With CCSD(T)//PBE0-D3(BJ), we obtain for the gas-phase reaction SiH3(OMe) → SiH3 + OMe (remark: not checked against measurements) a DH_298 (bond dissociation enthalpy) of 461.5 kJ mol⁻¹.

With CCSD(T)//PBE0-D3(BJ), we obtain for the gas-phase reaction SnCl3(NH2) → SnCl3 + NH2 (remark: not checked against measurements) a DH_298 (bond dissociation enthalpy) of 302.2 kJ mol⁻¹.

With PBE0-D3(BJ), we obtain for the gas-phase reaction AlMe2Cl → AlMeCl + Me (remark: not checked against measurements) a DH_298 (bond dissociation enthalpy) of 333.0 kJ mol⁻¹ and a reaction entropy at a temperature of 298 K and a pressure of 1 bar of 151 J/(mol K).

With r2SCAN-D4//PBE0-D3(BJ), we obtain for the gas-phase reaction CF2Cl2 → CFCl2 + F a DH_298 (bond dissociation enthalpy) of 462.3 kJ mol⁻¹.

With r2SCAN-D4//PBE0-D3(BJ), we obtain for the gas-phase reaction IrCp(vtms)(CO) → IrCp(CO) + SiMe3(vinyl) (vtms: vinyltrimethylsilane) (remark: not checked against measurements; a ground state's spin is unsure) a DH_298 (bond dissociation enthalpy) of 250.7 kJ mol⁻¹.

Calculations on the gas-phase reaction AlH2(nPr) → AlH2 + nPr with PBE0-D3(BJ) (remark: not checked against measurements) yield a DH_298 (bond dissociation enthalpy) of 307.5 kJ mol⁻¹ and a reaction entropy at a temperature of 298 K and a pressure of 1 bar of 164 J/(mol K).

With ωB97M-V//PBE0-D3(BJ), we obtain for the gas-phase reaction BMe2(OSiH3) → BMe2 + OSiH3 (remark: not checked against measurements) a DH_298 (bond dissociation enthalpy) of 626.5 kJ mol⁻¹, a Gibbs free energy of reaction at 298 K and 1 bar of 576 kJ mol⁻¹, a Gibbs free energy of reaction at 500 K and 1 bar of 540 kJ mol⁻¹ and a Gibbs free energy of reaction at 700 K and 1 bar of 504 kJ mol⁻¹.

With PBE0-D3(BJ), we obtain for the gas-phase reaction PbEt3 → PbEt2 + Et a DH_298 (bond dissociation enthalpy) of 90.3 kJ mol⁻¹ and a reaction entropy at a temperature of 298 K and a pressure of 1 bar of 178 J/(mol K).

With r2SCAN-D4//PBE0-D3(BJ), we obtain for the gas-phase reaction CF3I → CF3 + I a DH_298 (bond dissociation enthalpy) of 209.2 kJ mol⁻¹.

Calculations on the gas-phase reaction NbCl4(NEtMe) → NbCl4 + NEtMe with r2SCAN-D4//PBE0-D3(BJ) (remark: not checked against measurements) yield a DH_298 (bond dissociation enthalpy) of 239.9 kJ mol⁻¹.

Calculations on the gas-phase reaction CuCp2 → CuCp + Cp with r2SCAN-D4//PBE0-D3(BJ) (remark: not checked against measurements) yield a DH_298 (bond dissociation enthalpy) of 240.2 kJ mol⁻¹.

With CCSD(T)//PBE0-D3(BJ), we obtain for the gas-phase reaction Sn(EtCp)2 → Sn(EtCp) + EtCp (remark: not checked against measurements) a DH_298 (bond dissociation enthalpy) of 273.4 kJ mol⁻¹.

With ωB97M-V//PBE0-D3(BJ), we obtain for the gas-phase reaction GaCl2(NCO) → GaCl2 + NCO (remark: not checked against measurements) a DH_298 (bond dissociation enthalpy) of 395.4 kJ mol⁻¹, a Gibbs free energy of reaction at 298 K and 1 bar of 348 kJ mol⁻¹, a Gibbs free energy of reaction at 500 K and 1 bar of 313 kJ mol⁻¹ and a Gibbs free energy of reaction at 700 K and 1 bar of 279 kJ mol⁻¹.

Calculations on the gas-phase reaction As(nPr)3 → As(nPr)2 + nPr with ωB97M-V//PBE0-D3(BJ) yield a DH_298 (bond dissociation enthalpy) of 262.3 kJ mol⁻¹, a Gibbs free energy of reaction at 298 K and 1 bar of 201 kJ mol⁻¹, a Gibbs free energy of reaction at 500 K and 1 bar of 157 kJ mol⁻¹ and a Gibbs free energy of reaction at 700 K and 1 bar of 113 kJ mol⁻¹.

With PBE0-D3(BJ), we obtain for the gas-phase reaction ZrCl3(OCH2CF3) → ZrCl3 + OCH2CF3 (remark: not checked against measurements) a DH_298 (bond dissociation enthalpy) of 466.7 kJ mol⁻¹ and a reaction entropy at a temperature of 298 K and a pressure of 1 bar of 178 J/(mol K).

With r2SCAN-D4//PBE0-D3(BJ), we obtain for the gas-phase reaction SbH2Br → SbH2 + Br a DH_298 (bond dissociation enthalpy) of 265.2 kJ mol⁻¹.

Calculations on the gas-phase reaction Cr(OAc)3 → Cr(OAc)2 + OAc with r2SCAN-D4//PBE0-D3(BJ) (remark: not checked against measurements) yield a DH_298 (bond dissociation enthalpy) of 358.3 kJ mol⁻¹.

With r2SCAN-D4//PBE0-D3(BJ), we obtain for the gas-phase reaction Ga(CF3)Cl2 → GaCl2 + CF3 (remark: not checked against measurements) a DH_298 (bond dissociation enthalpy) of 253.9 kJ mol⁻¹.

With ωB97M(2)//PBE0-D3(BJ), we obtain for the gas-phase reaction CCl2 → CCl + Cl a DH_298 (bond dissociation enthalpy) of 323.3 kJ mol⁻¹.

Calculations on the gas-phase reaction MoF5(OEt) → MoF5 + OEt with CCSD(T)//PBE0-D3(BJ) (remark: not checked against measurements) yield a DH_298 (bond dissociation enthalpy) of 275.9 kJ mol⁻¹.

With CCSD(T)//PBE0-D3(BJ), we obtain for the gas-phase reaction ReCp(C2Me2)(CO)2 → ReCp(CO)2 + butyne (C2Me2: 2-butyne, butyne: 2-butyne) (remark: not checked against measurements) a DH_298 (bond dissociation enthalpy) of 207.7 kJ mol⁻¹.

Calculations on the gas-phase reaction InH2(OMe) → InH(OMe) + H with CCSD(T)//PBE0-D3(BJ) (remark: not checked against measurements) yield a DH_298 (bond dissociation enthalpy) of 294.2 kJ mol⁻¹.

With ωB97M-V//PBE0-D3(BJ), we obtain for the gas-phase reaction TeH(NCO) → TeH + NCO (remark: not checked against measurements; spin-orbit coupling is treated only roughly) a DH_298 (bond dissociation enthalpy) of 231.7 kJ mol⁻¹, a Gibbs free energy of reaction at 298 K and 1 bar of 193 kJ mol⁻¹, a Gibbs free energy of reaction at 500 K and 1 bar of 165 kJ mol⁻¹ and a Gibbs free energy of reaction at 700 K and 1 bar of 138 kJ mol⁻¹.

Calculations on the gas-phase reaction TiCl3(NEt2) → TiCl2(NEt2) + Cl with ωB97M-V//PBE0-D3(BJ) yield a DH_298 (bond dissociation enthalpy) of 388.1 kJ mol⁻¹, a Gibbs free energy of reaction at 298 K and 1 bar of 346 kJ mol⁻¹, a Gibbs free energy of reaction at 500 K and 1 bar of 318 kJ mol⁻¹ and a Gibbs free energy of reaction at 700 K and 1 bar of 290 kJ mol⁻¹.